DFT results

r2SCAN meta-GGA run on Zr-Zn-Sn compound ZrZnSn (space group No. 194) finished: formation energy = -0.27 eV per atom
DFT-LDA run on SbTe (space group I4/mmm) finished: formation energy = -0.01 eV per atom
PBEsol+D3(BJ) run on Zn2GeTe4 (space group No. 121) (remark: doubtful: it includes the strain energy of another functional's geometry) finished: formation energy = -0.10 eV per atom
r2SCAN meta-GGA run on Li2SiF6 (space group P-31m) finished: formation energy = -3.36 eV per atom; vs experiment: Li2SiF6 (P321): formation enthalpy -688.9 kcal/mol, or -3.319 eV/atom (298 K)
r2SCAN meta-GGA run on TmSc2O4I (space group No. 123) finished: formation energy = -3.28 eV per atom
r2SCAN+D4 run on BaAlGaO4 (space group Cc) finished: formation energy = -2.91 eV per atom
r2SCAN meta-GGA run on Mg-Hf-Ru-Pt compound MgHfRuPt (space group No. 216) finished: formation energy = -0.82 eV per atom
RPA@PBEsol run on tricobalt nitride (space group No. 187) (remark: doubtful: it includes the strain energy of another functional's geometry) finished: formation energy = 0.22 eV per atom; vs experiment: Co3N (P6322): formation enthalpy 8.4 kJ/mol (298 K)
DFT-LDA run on CaMg5P4 (calcium magnesium phosphide) (space group No. 164) finished: formation energy = -0.85 eV per atom
MACE-MPA-0 (machine-learned potential) run on Y2Zr2Ir4AlGa (space group No. 21) finished: formation energy = -0.81 eV per atom
PET-OMAD-S (machine-learned potential) run on W2GeP (space group No. 99) finished: formation energy = -0.16 eV per atom
SCAN+rVV10 run on Sr-Pt-Pd compound Sr2PtPd3 (space group No. 166) (remark: doubtful: it includes the strain energy of another functional's geometry) finished: formation energy = -0.76 eV per atom
optB86b-vdW run on Mg2Cd2ZnSe5 (space group Imm2) (remark: doubtful: it includes the strain energy of another functional's geometry) finished: formation energy = -0.86 eV per atom
r2SCAN+rVV10 run on Li2MgSnSe4 (lithium magnesium tin selenide) (space group No. 10) (remark: doubtful: it includes the strain energy of another functional's geometry) finished: formation energy = -1.07 eV per atom
HSE06 hybrid DFT run on Pt-Ga compound Pt5Ga (space group No. 12) finished: formation energy = -0.36 eV per atom
rev-vdW-DF2 run on Ta-W compound Ta3W5 (space group No. 119) (remark: doubtful: it includes the strain energy of another functional's geometry) finished: formation energy = -0.09 eV per atom
SCAN run on NbV2Rh3 (space group P4/mmm) finished: formation energy = -0.48 eV per atom
r2SCAN meta-GGA run on CsBa2O6At (space group R-3) finished: formation energy = -1.76 eV per atom
BLYP run on In4GaAlP6 (indium gallium aluminum phosphide) (space group No. 156) (remark: doubtful: it includes the strain energy of another functional's geometry) finished: formation energy = -0.35 eV per atom
PET-OMat-S (machine-learned potential) run on Pt4Ag3 (space group I4/mmm) finished: formation energy = 0.00 eV per atom
r2SCAN meta-GGA run on Ni-Cu-Sn compound Ni2CuSn (space group No. 119) finished: formation energy = -0.04 eV per atom
DFT-LDA run on CoZnSn2O6 (cobalt zinc tin oxide) (space group No. 146) (remark: doubtful: it includes the strain energy of another functional's geometry) finished: formation energy = -1.53 eV per atom
PET-OMAD-S+D3(BJ) (machine-learned potential) run on Ga2Al4P3As3 (space group No. 25) finished: formation energy = -0.39 eV per atom
N12 run on Sr-Cu-Sn compound SrCu2Sn (space group No. 166) finished: formation energy = -0.23 eV per atom